DFT results

compound, symmetry, method, density ρ [g cm⁻³], energy above the convex hull of competing phases [meV atom⁻¹], atomization energy per atom [eV/atom], density of states at the Fermi level [per eV per atom]
TiW3, Fm-3m, r2SCAN meta-GGA, 15.77, 35, 7.19, 0.78